Calculated properties

SiO2 on fully strained Si0.75Ge0.25(001) (a_∥ = a_Si), Si dangling bond (backed by two Si and one Ge, a centre of the Pb family) near the interface, 0.9 Å into the Si0.75Ge0.25 from interface 1, total charge +1, reaction: Si-H + H in a bond of the channel → bare Si + H2 by r²SCAN (remark: one path at one site in one model; the reactants have a lower arrangement; a lower spin state wasn't relaxed; the same calculation in HSE06 missed its lab check) → forward barrier 0.90 eV, reaction energy (final less initial state) 0.12 eV
Si dangling bond back-bonded to two Si and one O near the interface of the HfO2/SiO2/Si(001) stack, 0.6 Å into the Si from interface 1, the upper (001) face of Si against SiO2, total charge 0, reaction: Si• + H2 → Si-H + H by HISS (remark: one path at one site in one model; the released atom ends up bonded, not free; the same calculation in HSE06 missed its lab check) → forward barrier 1.37 eV, reverse barrier 0.86 eV, reaction energy (final less initial state) 0.52 eV